Within r²SCAN+rVV10 + harmonic transition-state theory on rescaled r²SCAN geometries and vibrations, Bᵢ diffusion in Ta [No. 229] (p(B₂H₆) = p(H₂) = 1 bar, assuming a dilute solution and no compound formation) (remark: the same calculation in r2SCAN missed its lab check on diffusivities; beyond the dilute limit, so only a formal value) is found to have a log10 of the permeability in atoms/(m s) (100 °C) of 16.9, a log10 of the permeability in atoms/(m s) (400 °C) of 21.7 and a log10 of the permeability in atoms/(m s) (800 °C) of 24.1.
B at a vacancy trap on the Al sublattice of Ti₂AlN [No. 194] (6 Al and 6 Ti around B, counting Al vacancy formation relative to pure Al, B chemical potential set by its α-rhombohedral phase) was studied in RPBE on rescaled r²SCAN geometries (remark: not checked against measurements), where its solution energy (without zero-point energy) equals 2.21 eV.
Within RPBE on rescaled rev-vdW-DF2 geometries, the Mo/Si-terminated tetragonal MoSi₂(110) surface with subsurface interstitial H (5 H* per cell, areal density 9.3 nm⁻², weakest-binding one moved to its minimum-energy site in the first 2.15 Å under the surface, other H* staying adsorbed) (remark: the same calculation in rev-vdW-DF2 missed its lab check on pure metals; reference state: metastable, as a structure with two adatoms bonded lies lower) is found to have an energy relative to H on the surface of 1.10 eV.
a bilayer of GaSe-type GaInSe2 (Se-In-Ga-Se from the bottom) on ZrSe2 in AbC BccB stacking (stacking listed bottom to top, anions in uppercase, layers strained to a common in-plane lattice constant) was studied in HSE06-D3(BJ) on r²SCAN+rVV10 geometries (remark: not checked against measurements; sensitive to the layer spacing, which this method didn't relax), where its energy relative to AbC AbbA stacking equals 23.12 meV per unit cell.
A Zn atom (bonded to 4 O; 3.73 Å from the defect) at interstitial H (charge -1; as H on metal; nearest metals Zn at 1.6 Å, Ga at 2.1 Å, Ga at 2.4 Å, Zn at 3.0 Å and Zn at 3.1 Å) in a-GaZnO (Ga:Zn = 1:1) was studied in LAK on r²SCAN geometries (remark: such values missed their lab check; a learned potential made the glass; usually not the lowest form at this charge; the sign means little, as η is near 1), where its quadrupole coupling C_Q of ⁶⁷Zn equals -30.4 MHz.
A Ga atom (with a share of the trapped electrons; neighbours O at 1.90, 1.93 and 1.96 Å; nearest metal Ga at 2.43 Å; 1.86 Å from the defect) at an O vacancy holding one H (charge -1; as H on metal; the missing O was bonded to 3 Ga; nearest metals Ga at 1.9 Å, Ga at 1.9 Å, Ga at 2.0 Å, Ga at 2.6 Å and Ga at 3.2 Å) in amorphous Ga2O3 was studied in LAK on r²SCAN geometries (remark: such values missed their lab check; a learned potential made the glass; metals trap two of the electrons), where its quadrupole coupling C_Q of ⁷¹Ga equals -34.3 MHz and its field-gradient asymmetry η equals 0.35.
Within RPBE//r²SCAN+rVV10, the reaction NH2N(CH3)2(g) → NH2* + N(CH3)2* (dissociative adsorption; NH2 goes to the In rest atom and N(CH3)2 to the In adatom) at an adatom and the nearest rest atom (bare In and bare In) on bare InN(0001)-2×2 surface with In adatoms (1.30 nm² slab cell) (remark: not checked against measurements; its electronic state is in doubt; the surface has already gained unpaired spins) is found to have an adsorption energy before reaction (negative if bound) of -0.46 eV.
Within r²SCAN+rVV10 on r²SCAN geometries, an extra Ge atom in amorphous La2O3 (charge +3, Fermi level at mid-gap, mean over cells' lowest sites) (remark: not checked against measurements; a learned potential made the glass; an electronic state is unsure; the glass settled further in some cells) is found to have a solution energy (against bulk Ge) of 0.38 eV and a solution energy (against a free Ge atom) of -3.68 eV.
Within PBEsol on rescaled r²SCAN geometries, P trapped at a vacancy of Pt in PtAl2 [Fm-3m] (P next to 8 Al, including the vacancy's formation, P taken from P2 gas, removed Pt referred to the pure element) (remark: not checked against measurements) is found to have a solution energy (without zero-point energy) of -0.07 eV and a solution energy (with zero-point energy from r2SCAN) of -0.05 eV.
Within r²SCAN+rVV10, the reaction PH3(g) → PH2* + H* (dissociative adsorption) at the two atoms of one dimer (bare Si and bare Si) on otherwise H-terminated 3C-SiC(001)-(2×1) surface (1.52 nm² slab cell) (remark: not checked against measurements) is found to have an adsorption energy before reaction (negative if bound) of -1.19 eV and a reaction energy (from the separated reactants to the product) of -3.26 eV.
the gas-phase dissociative ionization e⁻ + TiCl₄(py) → TiCl₄⁺ + pyridine + 2 e⁻ (py: pyridine) was studied in B2GP-PLYP-D3(BJ)//ωB97X-D3(BJ) (remark: not checked against measurements), where its thermochemical threshold energy at 0 K equals 12.02 eV.
Within LAK on r²SCAN geometries, an H atom (of a hydroxyl; nearest O at 1.011 and 1.53 Å; its O has Ga at 1.88 Å (which has 4 O), Ga at 1.95 Å (5 O)) at interstitial H (charge +1; as a hydroxyl; nearest metals Ga at 2.3 Å, Ga at 2.5 Å, Ga at 2.5 Å, Ga at 2.9 Å and Zn at 3.0 Å) in amorphous In-Ga-Zn-O (In:Ga:Zn = 2:3:1) (remark: such values missed their lab check, which had only other elements; a learned potential made the glass; includes a lasting rearrangement of the glass) is found to have a quadrupole coupling C_Q of ²H of 0.163 MHz and a field-gradient asymmetry η of 0.16.
A Hf-for-Al substitution paired with a Hf-for-Al substitution in AlN (charge 0, spin 1, about Cs symmetry, nucleus: Al with 4 N at 1.80 to 1.90 Å, 3.28 Å from the atom with the most spin) was studied in HSE06 (remark: the ground state is unsure), where its quadrupole coupling eQVzz/h of ²⁷Al equals 3.48 MHz, its field-gradient asymmetry η equals 0.40, its net spin on the atom (in its Voronoi cell) equals 0.020 electrons, its net s spin on the atom (in its PAW sphere) equals 0.008 electrons, its net p spin on the atom (in its PAW sphere) equals 0.010 electrons and its net d spin on the atom (in its PAW sphere) equals 0.003 electrons.
Within r²SCAN+rVV10, the etch step CH3Cl(g) → CH3 (on 1 P) + Cl (on 1 Ga) (CH3Cl breaking its C-Cl bond) on adsorbate-free GaP(110) (lateral cell area of 1.25 nm²) is found to have a Bader charge of the reacting Ga atom at the transition state of 0.98 e, a Bader charge of the reacting P atom at the transition state of -0.79 e, a Bader charge of the reacting C atom at the transition state of 0.02 e and a Bader charge of the reacting Cl atom at the transition state of -0.44 e.
Within rev-vdW-DF2, the step Al(CH₃)₂Cl* + ZrF₄* → Al(CH₃)₂ClF* + ZrF₃* on ZrAl₃(110) (D0_23 structure, Al-terminated) (remark: this method puts whole depositions too far uphill) is found to have a reaction energy (each species adsorbed separately) of 0.63 eV.
An Y-for-Ti substitution paired with an Y-for-Ti substitution in anatase TiO₂ (charge -1, spin 1/2, about C1 symmetry, nucleus: Y with 6 O at 2.09 to 2.37 Å, part of the defect, 2.37 Å from the atom with the most spin) was studied in PBEsol on HSE06 geometries, where its net spin on the atom (in its Voronoi cell) equals -0.001 electrons.
Within r2SCAN, Mo3Si [Pm-3n] (Cr3Si-type structure, in tension along [110], other stresses relaxed) (remark: past the first instability in r2SCAN) is found to have a volume change (at 20% tensile strain) of 8.4 %, a volume change (at 22.5% tensile strain) of 9.4 %, a volume change (at 25% tensile strain) of 10.4 %, a volume change (at 27.5% tensile strain) of 11.4 %, a volume change (at 30% tensile strain) of 12.4 % and a volume change (at 32.5% tensile strain) of 13.4 %.
Within PBEsol, interstitial B at the coincidence interface of B20 CoSi(001) with Ta-terminated WC-type TaN(0001) (Γ = 1/1.54 atoms/nm², 8:21 interface supercell, twisted by 0°, TaN lattice strained -0.5% and -1.5%) (remark: the same calculation in r2SCAN missed its lab check; an idealized interface, with no sites tried inside the TaN; the interface was relaxed in a higher electronic state; the conductor would break within itself first) is found to have a Rice-Wang change in the work of separation per solute atom (negative if embrittling) (solute on the TaN fracture surface) of 0.43 eV.
The etch step (*O)2Si(OH)2 + HF(g) + MeOH(g) → (*O)2SiF(OH) + CH3OH(g) + H2O(g) (HF replacing OH, with MeOH as the proton's relay) on α-quartz SiO2(0001) with 9.7 geminal silanols per nm² (1.44 nm² cell) was studied in ωB97M-V//r²SCAN+rVV10 (remark: r2SCAN+rVV10 missed its lab check on barriers), where its activation barrier (from the adsorbed state) equals 0.62 eV, its transition-state energy (relative to the separated reactants) equals -0.36 eV, its reverse barrier (from the adsorbed products) equals 0.55 eV and its overall barrier (largest rise from any state to a later one, desorption included) equals 0.98 eV.
An O atom (in H2O; bonded to 2 H, and to Al of the surface) of reacted H2O2 (split into H2O (on Al) and O (on Al)) on bare Al(111) slab (at a coverage of 0.91/nm²) was studied in r²SCAN ΔSCF on r²SCAN+rVV10 geometries (remark: its lab check passed, but had no case like this; other products may be lower), where its core-level O 1s binding energy (from the Fermi level, calibrated to one measured line) equals 534.73 eV.
a Si dangling bond (Si₂O back-bonds) near the interface of SiO₂ with Si₀.₇₅Ge₀.₂₅(001) strained to the Si lattice (0.7 Å into the Si0.75Ge0.25 from interface 2, total charge +1, reaction: Si-H → H in one of that atom's back bonds) was studied in r2SCAN (remark: one path at one site in one model; the end is hardly a minimum; the same calculation in HSE06 missed its lab check), where its energy of the final state relative to the neutral passivated site alone and a hole at the valence edge of Si0.75Ge0.25 equals 2.06 eV.
Within r2SCAN, an O atom (bonded to 1 In, 1 Ga and 1 Zn; to 2 In, 1 Ga and 1 Zn without the defect; 2.88 Å from the defect) at an O vacancy (charge 0; the missing O was bonded to 2 In, 1 Ga and 1 Zn; nearest metals In at 1.7 Å, Ga at 1.8 Å, In at 2.7 Å, Zn at 2.7 Å and Ga at 3.6 Å) in amorphous In-Ga-Zn-O (In:Ga:Zn = 3:1:2) (remark: such values missed their lab check; a learned potential made the glass) is found to have a quadrupole coupling C_Q of ¹⁷O of 3.01 MHz and a field-gradient asymmetry η of 0.78.
the first intermediate in the aqueous cleavage of the Si-O bond of Si(OH)3-OB(OH)3⁻ (a cluster model of borosilicate glass) by HF with HCl (3 further explicit waters, etchant at 1 mol/L, its parts already together, associative path; at this point: adduct) was studied in B3LYP-D4/C-PCM, where its Si-O distance (bond to the leaving group) equals 1.655 Å, its Si-F distance (new bond) equals 1.733 Å and its angle between the new bond and the bond to the leaving group equals 91 degrees.
a (001)-oriented BaTiO₃/BaZrO₃ perovskite superlattice (3 and 1 cation planes in turn, stress-free, space group Pmc21) was studied in PBEsol (remark: not checked against measurements), where its lowest zone-center optical phonon (40-atom cell, no LO-TO splitting) equals 71 cm-1 and its highest zone-center optical phonon (40-atom cell, no LO-TO splitting) equals 823 cm-1.